Computed values

formula	space group	case	theory	remark	result
bare Ir(111)	-	band of the wag of CH2 bonded to C and Ir (mixed with the rock of CH3 bonded to C; one mode per cell) at the reacting site before the step Et* + H* → C2H6 (earlier: C2H6 dissociates at a bond to H), 1.0 nm² cell	r2SCAN+rVV10	such values missed their lab check in r2SCAN+rVV10	vibrational frequency in the harmonic approximation 1160 cm⁻¹; harmonic wavenumber ν̃ of the deuterated analogue (D instead of H) 931 cm⁻¹
gallium mononitride (GaN)	-	S–Fe complex (SN–FeGa), charge 0, Cs symmetry, local vibrational mode: the 3rd highest of 3, in a phonon gap	PBEsol at r2SCAN's lattice	its lab check passed, but had no case like this	vibrational frequency in the harmonic approximation 388 cm⁻¹
Si0.5Ge0.5(100)-(2×1) at 1 ML H coverage (one H on each dimer atom)	-	band of the Hf-N stretch of N bonded to two C and Hf (mixed with the rock of CH3 bonded to C; 2 modes per cell) at the reacting site after the step Si-H* + Hf(NEtMe)4 → Si-Hf(NEtMe)3* + HNEtMe, 1.2 nm² cell	r2SCAN+rVV10	one random arrangement of the alloy; the product may have lower forms	harmonic vibrational frequency (intensity-weighted average) 585 cm⁻¹; harmonic wavenumber ν̃ of the deuterated analogue (D instead of H) 509 cm⁻¹
beta-trisilicon tetranitride	-	Ti–P complex (TiSi–PSi), charge -2, C1 symmetry, local vibrational mode: the only one found about its light atoms, mostly of atoms other than the defect's P, in a phonon gap	RPBE at r2SCAN's lattice	its lab check passed, but had no case like this	vibrational frequency in the harmonic approximation 786 cm⁻¹
amorphous SiO2 with 4.1 OH/nm²	-	band of the Si-O stretch of O bonded to Hf and Si (mixed with the C-C stretch of CH3 bonded to C; the higher in wavenumber of 2 such; one mode per cell) at the reacting site before the step (O)2Hf(NEtMe)2* + H2O → (O)2Hf(NEtMe)(OH)* + HNEtMe (earlier: Hf(NEtMe)4 binds at O-H and loses NEtMe as HNEtMe, then the grafted group loses NEtMe as HNEtMe to another O-H), 1.5 nm² cell	rev-vdW-DF2	such values missed their lab check in r2SCAN+rVV10; one small patch, and a learned potential made the glass	vibrational frequency in the harmonic approximation 1038 cm⁻¹
bixbyite In2O3	Ia-3	Ge on In's site next to Si on In's site, charge +2, C1 symmetry, local vibrational mode: the 3rd highest of 5 found about its light atoms	HSE06 at r2SCAN's lattice	its lab check passed, but had no case like this	vibrational frequency in the harmonic approximation 753 cm⁻¹
hexagonal boron nitride	-	H–B complex (H_{i}–B_{N}), at the measured lattice, charge 0, Cs symmetry, local vibrational mode: the only one, mainly a stretch of B-H	DFT (r2SCAN)	-	vibrational frequency in the harmonic approximation 2355 cm⁻¹; harmonic LVM frequency ω after D-for-H substitution at the defect 1744 cm⁻¹; mode wavenumber in the harmonic approximation (defect B as B-10 rather than B-11) 2364 cm⁻¹
amorphous HfO2 with 6.7 OH/nm²	-	band of the antisymmetric Hf-O stretch of OH bonded to two Hf (the lower in wavenumber of 2 such; one mode per cell) at the reacting site before the step O-HfCl3* + H2O → O-HfCl2(OH)* + HCl (earlier: HfCl4 binds at O-H and loses Cl as HCl), 1.2 nm² cell	rev-vdW-DF2	such values missed their lab check in r2SCAN+rVV10; one small patch, and a learned potential made the glass	vibrational frequency in the harmonic approximation 500 cm⁻¹